Cu4PtCa (P-6m2) | r²SCAN | average volume per atom 15.4 Å^3/atom